[DFT (r2SCAN)] wurtzite BeO [P63mc], B on Be's site next to B on Be's site, charge -1, C1 symmetry, atom: the defect's B with the longer distance to its nearest O, with 2 O and 1 B as neighbours: on-site force constant along the stiffest axis (all other atoms fixed) = 39.5 eV/Å², on-site force constant along the intermediate principal axis (all other atoms fixed) = 22.2 eV/Å², on-site IFC (softest axis, other atoms fixed) = 12.1 eV/Å²
[PBEsol ΔSCF on r2SCAN+rVV10 geometries] α-quartz SiO2(0001) surface at a geminal hydroxyl coverage of 9.7 nm⁻², C atom (in C12H33N4Zr; bonded to 3 H and N; one of 4 alike) of reacted Zr(NEtMe)4 (turned into C12H33N4Zr (with H from the slab, on O)), coverage 0.70 per nm² (remark: not checked against measurements; other products may be lower): C 1s CLS relative to gas-phase Zr(NEtMe)4 reference (C bonded to 3 H and N, mean over 4 atoms) = -0.10 eV
[LAK on r2SCAN geometries] amorphous indium-gallium oxide (3:1 In:Ga), In atom (bonded to 6 O; 3.40 Å from the defect) at an O vacancy holding one H (charge +1; as H on metal; the missing O was bonded to 2 In and 2 Ga; nearest metals Ga at 1.9 Å, In at 2.3 Å, Ga at 2.4 Å, In at 2.5 Å and Ga at 3.4 Å) (remark: such values missed their lab check, which had only other elements; a learned potential made the glass; the structure isn't a minimum in HSE06; includes a lasting rearrangement of the glass): ¹¹⁵In NMR quadrupolar coupling parameter C_Q = 79 MHz
[r2SCAN+rVV10] F-adsorbed Rh(100) (θ = 13.9 F/nm², initially adsorbate-free surface), 1.15 nm² cell (remark: its electronic state is in doubt): no. of broken back bonds (whole cell) = 0
[ωB97M-V//ωB97X-D3(BJ)] gaseous Ru(CH3)2F3: doublet energy relative to the quartet state = 24.4 kJ/mol
[RPBE] an O vacancy near the interface of SiO2 on relaxed Si0.25Ge0.75(001), 1.4 Å into the amorphous SiO2 from interface 1, total charge 0, reaction: Si-Si + H2 → Si-H + H-Si (remark: one path at one site in one model; the products have a lower arrangement; not checked against measurements): energy of the transition state relative to the final state = 1.74 eV
[harmonic transition-state theory on r2SCAN+rVV10//rev-vdW-DF2] surface reaction CH2CNCCH_ads → CHCN_ads + CH2C_ads at the Co/Si-terminated (110) surface of CoSi2 (remark: the same calculation in rev-vdW-DF2 missed its lab check on barriers; the barrier may be far too high, as the path may not begin at the reactant's lowest pose): log10 of the forward rate constant in s⁻¹ at 200 °C = -2.7, log10 of the forward rate constant in s⁻¹ at 300 °C = 0.3, log10 of the forward rate constant in s⁻¹ at 400 °C = 2.3, log10(k_rev/s⁻¹) at 300 °C, per site at unit coverages = 1.8, log10 of the probability of reaction per surface impingement from the gas at 300 °C = 0.0
[LAK on r2SCAN geometries] amorphous gallium-zinc oxide (1:1 Ga:Zn), Ga atom (bonded to 5 O; to 4 O without the defect; 2.64 Å from the defect) at interstitial H (charge -1; as a hydroxyl; nearest metals Zn at 2.5 Å, Ga at 2.6 Å, Ga at 2.6 Å, Zn at 2.7 Å and Zn at 2.9 Å) (remark: such values missed their lab check; a learned potential made the glass; metals trap two of the electrons): gallium-71 quadrupolar coupling C_Q = -9.6 MHz
[r2SCAN ΔSCF on HSE06 geometries] HfO2 on In3GaZn2O8 (both amorphous), O atom (bonded to 1 H at 0.98 Å and 2 Hf at 2.22 to 2.32 Å; bonded to the added H; 5.7 Å into the amorphous HfO2 from the interface) at interstitial H (charge +1; 5.6 Å into the amorphous HfO2 from the interface) in a stack (remark: atoms' shifts narrowly missed their lab check; one small model of the interface): O 1s XPS peak shift toward higher binding energy from the average position inside the amorphous HfO2 before the defect is introduced = 1.75 eV
[HSE06 on r2SCAN+rVV10 geometries] Pca2₁ Hf0.5Zr0.5O2 with 3.12% Ba on cation sites, compensated by vacancies on 1.56% of O sites, (111) film at +3% biaxial strain, one quasi-random Zr16Hf15BaO63 cell, uniform polarization reversal with oxygen crossing the cation planes, through Pbcm (remark: not checked against measurements): ΔEsw (switching barrier) = 189.1 meV per formula unit
[transition-state theory with Eckart tunneling on r2SCAN-D4//ωB97X-D3(BJ)] gas-phase reaction (cod)Ir(acac) + SiHCl3 → (cod)Ir(SiCl3) + acacH, Hacac: acetylacetone (enol), acac: acetylacetonate, cod: 1,5-cyclooctadiene (remark: not checked against measurements): common logarithm of the high-pressure limiting rate coefficient in cm³ molecule⁻¹ s⁻¹ at 100 °C = -20.9, common logarithm of the high-pressure limiting rate coefficient in cm³ molecule⁻¹ s⁻¹ at 200 °C = -18.5, common logarithm of the high-pressure limiting rate coefficient in cm³ molecule⁻¹ s⁻¹ at 300 °C = -17.8, common logarithm of the high-pressure limiting rate coefficient in cm³ molecule⁻¹ s⁻¹ at 400 °C = -17.6
[rev-vdW-DF2] chlorine transfer from adsorbed Ta(CH3)(NH)Cl to the N-terminated ε-TaN(10-11) surface to form adsorbed Ta(CH3)(NH) (remark: this method puts whole depositions too far uphill): ΔrE for separately adsorbed species = 0.28 eV
[r2SCAN+rVV10] F-terminated Ge(100)-(2×1) (one F per dimer atom), etch step (*Ge)2(*GeF)GeF + Cl2(g) → (*Ge)2GeClF + *GeClF (Cl2 breaking the Ge-Ge dimer bond), 1.28 nm² cell (remark: its k-points omit Γ, so the gap may be too wide): highest occupied level of the slab relative to the vacuum level before reaction = -7.30 eV, E_LUMO − E_vac of the slab before reaction = -5.94 eV
[r2SCAN+rVV10] clean wurtzite ZnO(10-10) surface, etch step NF3(g) → F (on 1 Zn) + F (on 2 Zn) + NF (on 1 O), with the surface's Zn-O formed, and Zn-O parted (NF3 breaking its N-F bond), 1.34 nm² cell (remark: charges from the smooth valence density): net Bader charge on the atoms originating from the gas at the transition state = -0.16 e, total Bader charge of the gas-derived atoms in the adsorbed product state = -0.86 e
[r2SCAN ΔSCF on r2SCAN+rVV10 geometries] hydroxylated monoclinic HfO2(001) surface (7.6 bridging OH/nm²), B atom (in B2H6; bonded to 3 H, and to O of the surface) of reacted B2H6 (rearranged), coverage 0.95 per nm² (remark: not checked against measurements; other products may be lower): BE(B 1s) − BE(B 1s, B bonded to 4 H and B in B2H6 gas) = -1.86 eV, ΔBE_initial-state(B 1s) vs. B bonded to 4 H and B in B2H6(g) = -0.10 eV, core-hole screening contribution to the B 1s binding energy shift with respect to B bound to 4 H and another B in gaseous B2H6 = -1.76 eV
[r2SCAN+rVV10] uncovered InP(110), band of the antisymmetric C-H stretch of CH3 bonded to N (the lower in wavenumber of 2 such; one mode per cell) at the reacting site after the step SiMe3(NMe2) → SiMe3* + NMe2*, 1.5 nm² cell (remark: the product may have lower forms): harmonic frequency ω = 2933 cm⁻¹, Morse estimate of the anharmonic vibrational wave number = 2801 cm⁻¹, harmonic frequency of the deuterated isotopologue (D replacing H) = 2168 cm⁻¹
[TASK] interstitial O near the interfaces of the Si(110)/SiO2/HfO2 stack, 1.6 Å into the amorphous HfO2 from interface 3, the second interface of SiO2 with HfO2, bonded to 2 Hf + 1 O at charge 0, bonded to 3 Hf at charge -2 (remark: one site in one model; one charge is only metastable; the defect moves or rebonds away from this site; the same calculation in HSE06 missed its lab check): Et − Ev (0/-2), Si = -0.96 eV
[hybrid DFT (HSE06)] zinc-blende GaSb [F-43m], Ga on Sb's site, in its lowest form at each charge (remark: the spin is unsure; not checked against measurements): defect level E(0/-1) − Ev, hydrostatic strain with ΔV/V₀ = +1.5% = 0.081 eV, (0/-1) charge transition level above the VBM at +1% strain under uniaxial stress along [110], most favorable defect orientation = 0.023 eV
[r2SCAN on HSE06 geometries] monoclinic ZrO2 [P21/c], Nb on Zr's site next to interstitial F, charge -2, spin 1, about C1 symmetry, nucleus: Zr with 7 O at 2.03 to 2.30 Å, 3.39 Å from the atom with the most spin (remark: not checked against measurements; the sign means little, as η is near 1): ⁹¹Zr quadrupole coupling constant CQ = 33.5 MHz
[DFT (r2SCAN)] amorphous gallium-zinc oxide (1:5 Ga:Zn), Zn atom (bonded to 4 O; 3.86 Å from the defect) at an O vacancy (charge +2; the missing O was bonded to 4 Zn; nearest metals Zn at 2.3 Å, Zn at 2.4 Å, Zn at 2.6 Å, Zn at 3.3 Å and Zn at 3.4 Å) (remark: such values missed their lab check; a learned potential made the glass): C_Q (e²qQ/h) of ⁶⁷Zn = 19.4 MHz, EFG asymmetry parameter η = 0.58
[rev-vdW-DF2] CH3CH2I* → CH2CH2I* + H* step on the (0001) facet of Ru precovered with 1.3 DMBD per nm², 1.59 nm² cell, dmbd: 2,3-dimethylbutadiene (remark: a reactant or product has no intact minimum; further bonds break past the saddle): breaking C-H bond distance at the TS = 1.17 angstrom, absolute value of the transition-state imaginary frequency, frozen slab = 79 cm⁻¹, net adsorbate charge at the transition state from Bader analysis = -0.09 e, ZPE correction to the forward barrier = -0.10 eV
[r2SCAN+rVV10] β-Si3N4(0001) with 6.0 NH2 and 6.0 NH per nm², reaction N-H* + N-Ti(OiPr)3* → (N)2Ti(OiPr)2* + iPrOH (later ligand exchange; following N-H* + Ti(OiPr)4 → N-Ti(OiPr)3* + iPrOH; the grafted Ti is bonded to one NH of the surface), 1.50 nm² cell (remark: may be largely strain): vacuum-aligned highest occupied eigenvalue of the slab in the final state without any gas-phase product = -4.50 eV, vacuum-referenced LUMO level of the slab after the step and desorption of any gaseous product = -1.44 eV, shift in the cell's dipole toward the vacuum after the step and purge of any gaseous product, referenced to the pre-step surface = -0.14 e Å
[r2SCAN+rVV10 on rev-vdW-DF2 geometries] 4H-SiC (0001) bearing a single OH on each uppermost Si atom, ordered monolayer of the silanetriol C7H10O3Si (O-H* + R-Si(OH)3 → O-Si(OH)2R* + H2O, R = benzyl), 3.49 molecules per nm², 2 per cell (remark: this kind of calculation missed its lab check; on the hexagonally stacked one of this polytype's two terraces; such changes were mostly too negative; the silanes aren't cross-linked; the uncoated slab has two close forms, which differ in work function): work function shift ΔΦ on coating (vacuum-level step, excluding band bending) = 0.69 eV
[HSE06 on r2SCAN geometries] amorphous gallium-zinc oxide (2:1 Ga:Zn), Ga atom (bonded to 4 O; 3.67 Å from the defect) at an O vacancy holding two H (charge +2; as one H on metal and a hydroxyl; the missing O was bonded to 2 Ga and 1 Zn; nearest metals Zn at 1.7 Å, Ga at 1.8 Å, Ga at 3.1 Å, Ga at 3.3 Å and Ga at 3.3 Å) (remark: such values missed their lab check; a learned potential made the glass; includes a lasting rearrangement of the glass): gallium-71 quadrupolar coupling C_Q = -16.2 MHz
[ωB97M-V//r2SCAN+rVV10] OH-terminated α-Al2O3(0001) with a bridging-OH coverage of 15.3 per nm², reaction O-H* + O-SiH(NMe2)2* → (O)2SiH(NMe2)* + HNMe2 (later ligand exchange; following O-H* + SiH(NMe2)3 → O-SiH(NMe2)2* + HNMe2; the grafted Si is bonded to one O of the surface), 1.37 nm² cell (remark: r2SCAN+rVV10 missed its lab check on barriers; a higher saddle may lie on the way; a lower path may exist): activation energy Ea = 1.01 eV
[DFT (r2SCAN)] ZB gallium monoarsenide, interstitial W, net spin 1 μB at charge +1 and 0 μB at charge 0 (remark: such values missed their lab check): Franck–Condon relaxation energy in charge state +1 after a vertical transition from charge state 0 = 0.17 eV, mean number of phonons emitted (Huang–Rhys factor) on relaxing in charge state +1 from the charge 0 geometry = 14, effective phonon energy at charge +1, +1/0 configuration coordinate = 11 meV, Franck–Condon relaxation energy in charge state 0 after a vertical transition from charge state +1 = 0.17 eV, mean number of phonons emitted (Huang–Rhys factor) on relaxing in charge state 0 from the charge +1 geometry = 12, effective phonon energy at charge 0, +1/0 configuration coordinate = 13 meV
[r2SCAN on HSE06 geometries] HfZrO4 [Pc], Sc on Hf's site next to interstitial H, polar orthorhombic phase, Hf and Zr in alternate (001) planes, charge +1, spin 1/2, about C1 symmetry, nucleus: O with 2 Hf at 2.02 to 2.23 Å and 1 Zr at 2.17 Å, 2.57 Å from the atom with the most spin: ¹⁷O quadrupole coupling constant = 1.93 MHz, Voronoi atomic spin population ρ = 0.118 electrons
[a collision-limit estimate on r2SCAN-D4//PBE0-D3(BJ)] gas-phase reaction [InMe2(OAc)]2 → 2 InMe2(OAc) (remark: not checked against measurements): log10(k∞,max/s⁻¹) at 200 °C = 10.1, log10(k∞,max/s⁻¹) at 300 °C = 11.8, log10(k∞,max/s⁻¹) at 400 °C = 12.9
[PW6B95-D3(BJ)//ωB97X-D3(BJ)] product complex of the gas-phase ligand exchange Zr(N(CH3)2)4 + Si2H6 → ZrH(N(CH3)2)3 + CH3N(CH3)SiH2SiH3, singlet (remark: not checked against measurements): H − H(separated reactants) at 298 K = -11.6 kJ/mol
[DD-r2SCAN + one-dimensional multiphonon theory with HSE06 coupling] InGaZnO4 (indium gallium zinc oxide) [P2/m, monoclinic], Li-Al pair (Li_{Zn}–Al_{Ga}), with its cations ordered, net spin 2 μB at charge +1 and 1 μB at charge 0 (remark: the pair isn't bound at some charges; from an extrapolated curve; other routes probably dominate; such values missed their lab check badly, and real capture can be far faster): σn(T = 300 K) for direct multiphonon capture of an electron at a defect of charge +1 = 9.7e-24 cm²
[r2SCAN ΔSCF] CuAu-I ordered InGaAs2 [P-4m2], Pt on Ga's site, In and Ga in alternate (001) planes (the real alloy is mostly random), charge -1, atom: As with 1 Ga at 2.43 Å, 1 Pt at 2.43 Å and 2 In at 2.64 Å, 2.4 Å from the defect (remark: such values missed their lab check; one k-point can split like atoms by about 0.3 eV): As 3d BE shift vs. pristine crystal = -0.28 eV, initial-state As 3d binding-energy shift with respect to the pristine crystal = -0.11 eV, final-state relaxation contribution to the As 3d BE shift from the perfect-lattice value = -0.17 eV
[r2SCAN+rVV10//rev-vdW-DF2] reaction Ti(N(CH3)2)Cl2* → Ti(N(CH3)2)Cl* + Cl* on Si-terminated C49-TiSi2(021) (axes a < c < b) (remark: the same calculation in rev-vdW-DF2 missed its lab check): forward activation barrier from the adsorbed reactant = 0.13 eV